DFT results

When the reaction O-SiH(NMe2)2* + NH3 → O-SiH(NH2)(NMe2)* + HNMe2 (co-reactant's ligand exchange; following O-H* + SiH(NMe2)3 → O-SiH(NMe2)2* + HNMe2; the grafted Si is bonded to one O of the surface) on hydroxylated α-cristobalite SiO2(101) with 4.9 single silanols per nm² (periodic surface cell, 1.63 nm²) is calculated with HSE06-D3(BJ)//r²SCAN+rVV10 (remark: r2SCAN+rVV10 missed its lab check on barriers; a higher saddle may lie on the way; the saddle covers only a later part of the step; the saddle covers only part of the step; the saddle may be that of another motion), the Ea,rev (largest minimum-to-saddle rise) is 0.55 eV.